Calculated properties

Formula  Space group  Functional  Result
Rb3Cu2PdBr9  P-3m1  r2SCAN+rVV10  nearest-neighbour bond length d(Cu–Br) 2.54 angstrom; nearest-neighbour bond length d(Pd–Br) 2.57 angstrom; nearest-neighbour bond length d(Rb–Br) 3.60 angstrom
C21H14NOP  P21  HSE06 hybrid DFT  theoretical minimum direct band gap 3.06 eV; theoretical electronic band gap Eg with SOC included 3.06 eV
LiTlTeSe3  Cmcm  r2SCAN+rVV10  nearest-neighbour bond length d(Li–Se) 2.52 angstrom; nearest-neighbour bond length d(Te–Se) 2.81 angstrom; nearest-neighbour bond length d(Tl–Se) 3.19 angstrom
CoMo2Sb2O10  C2/c  r2SCAN+U  opposite-spin valence band edge below the VBM 0.05 eV; absolute difference between majority- and minority-spin CBM energies 0.18 eV
PdRuCl6  C2/m  r2SCAN+rVV10  density of states effective mass for electrons 7.2 m_e; effective density of states for electrons at room temperature 4.8e+20 cm⁻³; energy offset of the next same-spin conduction band 0.02 eV; hole mass 1.3 m_e; hole DOS mass mdh 4.6 m_e; NV (300 K) 2.5e+20 cm⁻³
Gd3BiO4I4  Amm2  r2SCAN+rVV10 shifted to the HSE06 gap  refractive index n along [100] at λ = 589 nm 2.40; refractive index for 589 nm light polarised parallel to the b-axis 2.40; index of refraction for c-polarized light (589 nm) 2.25
KCoF4  Cmcm  HSE06 hybrid DFT  theoretical band gap 4.36 eV
NaLiCu2O4  Cm  r2SCAN meta-GGA  ⟨V_Bader⟩(Na) 7.7 Å3; ⟨V_Bader⟩(Li) 3.1 Å3; ⟨V_Bader⟩(Cu) 10.4 Å3; ⟨V_Bader⟩(O) 14.5 Å3
BaPd3Rh4O12  Im-3  r2SCAN meta-GGA  interband imaginary permittivity ε″ at 3 eV 9.2; interband imaginary permittivity ε″ at 5 eV 6.8
Pt5AuZn4  P4/mmm  r2SCAN meta-GGA  interband imaginary permittivity ε″ at 0.5 eV 37; interband imaginary permittivity ε″ at 0.75 eV 26; interband imaginary permittivity ε″ at 1 eV 17; interband imaginary permittivity ε″ at 1.25 eV 15; interband imaginary permittivity ε″ at 1.5 eV 16; interband imaginary permittivity ε″ at 2 eV 16
Fe2Co  P-1  r2SCAN meta-GGA  net magnetic moment μ 2.42 μB/atom
CsRb2GeF7  P4/mbm  r2SCAN meta-GGA  VB1–VB2 splitting 0.00 eV